PBEsol predicts that the step along [1-11] on the (110) surface of Ta (Im-3m) (unreconstructed, one layer high, from the vicinal (4 3 -1) surface with terraces 9.4 Å wide) (remark: the same calculation in r2SCAN+rVV10 missed its lab check) has a step formation energy per period of 523 meV and a step formation energy per length of 183.9 meV/Å.